formula; space group; method; remark; result
LiMgPtBi; F-43m; GGA-PBEsol; -; average volume per atom 18.2 Å^3/atom
MgGa2Te4; C2, No. 5; HSE; -; "E_onset (α = 10 μm⁻¹) 2.665 eV; R at 589 nm 26.84 %; RI at 589 nm 3.150; k (589 nm) 0.000; RI at 193 nm 1.689; k (193 nm) 2.376"
CrInTe4; P2/m, No. 10; vdW-DF-cx; -; calculated bandgap 0.00 eV
Al2Se3S2; Cm, No. 8; PBEsol+D3; doubtful: it includes the strain energy of another functional's geometry; E_f -0.65 eV per atom
Au2InBi; Pmmm, No. 47; PET-OMat-S (machine-learned potential); -; bulk modulus K 58 GPa
LaZnAl; P63mc; HSE; -; calculated bandgap 0.00 eV
Co2AlInO8; P-1; GGA-PBEsol; -; E_f -1.34 eV per atom
TaPt6Sn; P4/mmm, No. 123; r²SCAN; -; bulk modulus K 237 GPa